Computed values

Q: What does HSE06 give for interstitial H near the GeO$_2$/Ge(001) interface (2.4 Å into the amorphous GeO2 from interface 1, bonded to 1 O at charge +1, bonded to 1 O at charge -1) (remark: one site in one model; the H stays a proton, with its electrons on the stack's own atoms; this method missed its lab check)?
A: The transition level above valence band of Ge (0/-1) is 0.02 eV, the transition level below conduction band of Ge (0/-1) is 0.64 eV, the transition level above valence band of amorphous GeO2 (0/-1) is 3.51 eV and the transition level below conduction band of amorphous GeO2 (0/-1) is 1.68 eV.